am-In2O3, O atom (bonded to 4 In; 3.15 Å from the defect) at interstitial H (charge -1; as H on metal; nearest metals In at 1.7 Å, In at 3.1 Å, In at 3.1 Å, In at 3.2 Å and In at 3.5 Å) by HSE06 on r2SCAN geometries (remark: such values missed their lab check; a learned potential made the glass; usually not the lowest form at this charge; includes a lasting rearrangement of the glass) → C_Q(¹⁷O) -1.74 MHz
amorphous In-Zn oxide (In:Zn = 1:5), O atom (bonded to 1 In and 3 Zn; 3.10 Å from the defect) at interstitial H (charge +1; as a hydroxyl; nearest metals Zn at 2.4 Å, Zn at 2.4 Å, Zn at 2.5 Å, Zn at 2.8 Å and Zn at 2.8 Å) by r2SCAN meta-GGA (remark: such values missed their lab check; a learned potential made the glass) → C_Q(¹⁷O) 1.43 MHz, EFG asymmetry parameter η 0.52
indium gallium oxide (amorphous, 1 In per 1 Ga), O atom (bonded to 1 In and 3 Ga at 1.94 to 2.25 Å), quenched structure 8, no defects by r2SCAN with semicore states (remark: such values missed their lab check; a learned potential made the glass) → C_Q(¹⁷O) 4.34 MHz
amorphous In-Ga-Zn-O (In:Ga:Zn = 5:1:6), O atom (bonded to 1 In and 3 Zn; 3.78 Å from the defect) at an O vacancy holding one H (charge +1; as H on metal; the missing O was bonded to 2 In and 2 Zn; nearest metals Zn at 1.7 Å, In at 2.0 Å, In at 2.6 Å, Zn at 2.8 Å and Zn at 3.0 Å) by LAK on r2SCAN geometries (remark: such values missed their lab check; a learned potential made the glass) → C_Q(¹⁷O) -1.43 MHz
indium zinc oxide (amorphous, 1 In per 3 Zn), O atom (bonded to 1 In and 3 Zn at 1.92 to 2.19 Å), quenched structure 6, no defects by LAK on r2SCAN geometries (remark: such values missed their lab check; a learned potential made the glass) → C_Q(¹⁷O) 2.04 MHz
amorphous In-Ga-Zn-O (In:Ga:Zn = 2:3:1), O atom (bonded to 2 In and 1 Ga; 2.93 Å from the defect) at an O vacancy with one H 3.0 Å away (charge -1; as H on metal; the missing O was bonded to 2 Ga and 1 Zn; the metals nearest to the vacant site are Zn at 1.8 Å, In at 2.0 Å, In at 2.5 Å, Ga at 3.3 Å and Ga at 3.5 Å) by LAK on r2SCAN geometries (remark: such values missed their lab check; a learned potential made the glass; metals trap two of the electrons, and in HSE06 such forms are almost never as stable as charge +1; includes a lasting rearrangement of the glass) → C_Q(¹⁷O) 4.12 MHz
indium gallium oxide (amorphous, 1 In per 2 Ga), O atom (bonded to 2 In and 2 Ga; to 1 In and 2 Ga without the defect; 2.87 Å from the defect) at interstitial H (charge -1; as a hydroxyl; nearest metals Ga at 2.3 Å, In at 2.5 Å, In at 2.5 Å, In at 2.8 Å and Ga at 3.1 Å) by LAK on r2SCAN geometries (remark: such values missed their lab check; a learned potential made the glass; metals trap two of the electrons, and in HSE06 such forms are almost never as stable as charge +1; includes a lasting rearrangement of the glass) → C_Q(¹⁷O) -2.32 MHz
indium zinc oxide (amorphous, 1 In per 2 Zn), O atom (bonded to 2 In and 2 Zn; 3.41 Å from the defect) at an O vacancy with one H 2.4 Å away (charge -1; as H on metal; the missing O was bonded to 2 In and 2 Zn; the metals nearest to the vacant site are In at 1.8 Å, Zn at 2.2 Å, In at 2.4 Å, Zn at 2.4 Å and Zn at 3.5 Å) by LAK on r2SCAN geometries (remark: such values missed their lab check; a learned potential made the glass; it may ionize in a larger cell; metals trap two of the electrons, and in HSE06 such forms are almost never as stable as charge +1) → C_Q(¹⁷O) 2.23 MHz
indium gallium oxide (amorphous, 3 In per 1 Ga), O atom (bonded to 2 In and 2 Ga; 3.75 Å from the defect) at two interstitial H from a split H2 (charge 0; as one H on metal and a hydroxyl; the metals nearest to either H are In at 1.9 Å, In at 2.4 Å, Ga at 2.4 Å, In at 2.5 Å and In at 2.9 Å) by r2SCAN meta-GGA (remark: such values missed their lab check; a learned potential made the glass) → C_Q(¹⁷O) -2.23 MHz, EFG asymmetry parameter η 0.81
amorphous In-Ga-Zn-O (In:Ga:Zn = 10:1:1), O atom (bonded to 4 In; 3.02 Å from the defect) at interstitial H (charge -1; as a hydroxyl; nearest metals In at 2.6 Å, In at 2.6 Å, In at 2.7 Å, In at 2.8 Å and In at 3.1 Å) by r2SCAN meta-GGA (remark: such values missed their lab check; a learned potential made the glass; it may ionize in a larger cell; metals trap two of the electrons, and in HSE06 such forms are almost never as stable as charge +1; the sign means little, as η is near 1) → C_Q(¹⁷O) 1.79 MHz, EFG asymmetry parameter η 0.94
amorphous Ga-Zn oxide (Ga:Zn = 1:1), O atom (bonded to 1 Ga and 3 Zn; 3.03 Å from the defect) at an O vacancy holding two H (charge +2; as one H on metal and a hydroxyl; the missing O was bonded to 2 Ga and 1 Zn; nearest metals Ga at 1.9 Å, Ga at 1.9 Å, Ga at 3.5 Å, Zn at 3.8 Å and Ga at 3.8 Å) by r2SCAN meta-GGA (remark: such values missed their lab check; a learned potential made the glass; includes a lasting rearrangement of the glass) → C_Q(¹⁷O) 2.56 MHz, EFG asymmetry parameter η 0.73
amorphous Ga-Zn oxide (Ga:Zn = 1:5), O atom (bonded to 1 Ga and 3 Zn; 3.56 Å from the defect) at an O vacancy (charge 0; the missing O was bonded to 1 Ga and 3 Zn; nearest metals Ga at 1.4 Å, Zn at 1.7 Å, Zn at 2.0 Å, Zn at 2.3 Å and Zn at 3.4 Å) by r2SCAN meta-GGA (remark: such values missed their lab check; a learned potential made the glass) → C_Q(¹⁷O) 2.88 MHz, EFG asymmetry parameter η 0.41